monoclinic ZrO2, Zr-site Mg complexed with Zr-site Ta (Mg_Zr–Ta_Zr), charge -2, spin 1/2, about C1 symmetry, nucleus: Ta with 7 O at 2.00 to 2.25 Å, part of the defect and with the most spin; PBEsol on HSE06 geometries (remark: transition-metal guests' couplings missed their lab check; much of the isotropic part may be the PAW potential's error; the PAW potential made test molecules' isotropic parts too large; the orbital term is left out, and may be large; the isotropic part lacks core polarization); isotropic part a_iso of the ¹⁸¹Ta hyperfine tensor: -209 MHz
HfO2 in Pca21, Mg on Hf's site next to Ta on Hf's site, charge 0, spin 1/2, about C1 symmetry, nucleus: Ta with 7 O at 1.86 to 2.22 Å, part of the defect, 3.49 Å from the atom with the most spin; DD-PBE0 on HSE06 geometries (remark: transition-metal guests' couplings missed their lab check; this charge is never the stable one; the PAW potential made test molecules' isotropic parts too large; the electron may be partly the host's own; the isotropic part lacks core polarization); isotropic part a_iso of the ¹⁸¹Ta hyperfine tensor: -0.59 MHz